Computed values

AlSb (aluminium antimonide) (No. 216), Al-site La, neutral, La relaxed off the site, like an interstitial beside a vacancy; PBEsol; distance from La to Sb (the 3 nearest Sb among the neighbors of La and of its starting site): 3.00 Å; stretching force constant between La and Sb (the 3 nearest Sb among the neighbors of La and of its starting site): 5.7 eV/Å²; distance from La to Al (the 3 nearest Al among the neighbors of La and of its starting site): 3.39 Å; stretching force constant between La and Al (the 3 nearest Al among the neighbors of La and of its starting site): 1.4 eV/Å²; distance from La to Sb (the 4th nearest Sb among the neighbors of La and of its starting site): 3.59 Å; stretching force constant between La and Sb (the 4th nearest Sb among the neighbors of La and of its starting site): 0.3 eV/Å²